DFT results

compound  space group  method  atomic volume [Å³/atom]
niobium titanium oxide NbTi2O6  P-31m  MACE-MPA-0 (machine-learned potential)  11.1